[r2SCAN with HSE06 band edges] 3C-GaP, fluorine incorporated on the phosphorus sublattice (FP): transition level above valence band (+2/0) = 0.74 eV, transition level below conduction band (+2/0) = 1.52 eV
[DFT (r2SCAN)] interstitial Cu at the Σ5 (310)[001] symmetric tilt grain boundary in diamond-cubic Si, most stable interstitial site, charge +1, one solute atom per 0.94 nm² (remark: not checked against measurements; no finite-size charge correction): segregation energy from an interstitial site in bulk Si (negative if bound) = -0.39 eV
[binary-encounter-Bethe (BEB) theory on Hartree-Fock orbitals with an ωB97M-V threshold] gaseous TaMeCl2, name: dichloro(methyl)tantalum (remark: not checked against measurements; Hartree-Fock's electronic state may differ from DFT's; a ground state's spin is unsure): electron-impact ionization rate coefficient (Maxwellian electrons, kT = 2 eV) = 4.8e-16 m³/s, electron-impact ionization rate coefficient (Maxwellian electrons, kT = 3 eV) = 3.4e-15 m³/s, electron-impact ionization rate coefficient (Maxwellian electrons, kT = 5 eV) = 2e-14 m³/s, electron-impact ionization rate coefficient (Maxwellian electrons, kT = 10 eV) = 1e-13 m³/s
[DFT (r2SCAN)] intermetallic Al₃Sc [No. 221], L12, pulled along [100], free to relax laterally and in shear (remark: past the first instability in r2SCAN): lowest phonon frequency (over a small supercell's wavevectors without the translations, negative if imaginary, at 15% tensile strain) = -2.21 THz, lowest phonon frequency (over a small supercell's wavevectors without the translations, negative if imaginary, at 25% tensile strain) = -5.16 THz
[ωB97M-V/C-PCM//B3LYP-D4] Si(NH₂)₂(OH)-NHSiH₃ + H₃O⁺ acid hydrolysis reaction in water (Si–N cleavage, silicon nitride cluster model), 3 additional explicit H₂O, etchant at 1 mol L⁻¹, alternative pathway (associative) rather than the lowest found (remark: this method missed its lab check; ωB97M-V's Si-N barriers are far below those from measured etch rates): Gibbs energy barrier at 25 °C (largest rise from the reactants or any minimum reached first) = 91.5 kJ/mol
[harmonic transition-state theory on optB88-vdW//rev-vdW-DF2] the reaction Ti(C2H5)Cl3* → TiCl3* + C2H5* on Al-terminated γ-TiAl(110) (remark: the same calculation in rev-vdW-DF2 missed its lab check on barriers): log10 of the forward rate constant in s⁻¹ (200 °C) = 6.8, log10 of the forward rate constant in s⁻¹ (300 °C) = 8.1, log10 of the forward rate constant in s⁻¹ (400 °C) = 8.9, log10 of the backward rate constant in s⁻¹ (300 °C, per site at unit coverages) = 9.6
[DFT (r2SCAN)] O at the Σ3 (111)[1-10] symmetric tilt grain boundary (coherent twin) in fcc Rh, interstitial, 5.33 solute atoms per nm² (remark: the solute's site lies off the boundary plane): shortest O-Rh distance = 1.92 Å, Bader charge of the O solute = -0.87 e, expansion normal to the boundary, relative to the clean one = 0.45 Å
[r2SCAN with semicore states] amorphous In-Ga-Zn-O (In:Ga:Zn = 4:1:1), Ga atom (bonded to 5 O at 1.86 to 2.13 Å) (the higher in coupling of 2 such), undefected host, quenched structure no. 4 (remark: such values missed their lab check; a learned potential made the glass; the sign means little, as η is near 1): quadrupole coupling C_Q of ⁷¹Ga = 9.5 MHz
[r2SCAN+rVV10] isolated Co adatom on Cu(111) with 25% In in the top layer (remark: not checked against measurements; a lower route may have been missed; the added element's arrangement is assumed): barrier for exchange with a surface atom = 0.946 eV
[DFT (LDA)] monoclinic P21/c Hf₀.₅Zr₀.₅O₂ with 6.25% cation-site Sm doping and 1.56% of O sites vacant for charge compensation, fully relaxed, single Hf₁₅Zr₁₅Sm₂O₆₃ SQS (remark: not checked against measurements): mean optical permittivity = 5.06
[r2SCAN+rVV10] clean W(110) surface, reaction [C5H14NSi]* + SiH2I2 → I* + [C5H14NSi]SiH2I* at a full inhibitor layer of (dimethylamino)trimethylsilane (bound by SiMe3(NMe2) → SiC5H14N* + ½ H2; 2.0 per nm²), 1.48 nm² supercell: Bader charge of the reacting W atom at the transition state = 0.00 e, Bader charge of the reacting N atom at the transition state = -1.45 e, Bader charge of the reacting Si atom at the transition state = 2.06 e, Bader charge of the reacting I atom at the transition state = -0.46 e
[transition-state theory on rev-vdW-DF2//r2SCAN+rVV10] amorphous HfO₂ with 6.7 OH/nm², reaction HfCl4 → HfCl3* + Cl* at a full inhibitor layer of hexanethiol (bound by HexSH + OH* → C6H13S* + H2O; 4.2 per nm²), less one molecule per cell,, at a gas pressure of 10 Pa, in a 1.19 nm² simulation cell (remark: not checked against measurements; an unconfirmed saddle; one patch of a glass that a learned potential made; the product can fall back, so it assumes a further step that takes 1 s; with estimated vibrations): log10 of the net rate per site in s⁻¹, ignoring competing reactions (150 °C) = -9.2, log10 of the net rate per site in s⁻¹, ignoring competing reactions (250 °C) = -7.7, log10 of the net rate per site in s⁻¹, ignoring competing reactions (350 °C) = -8.4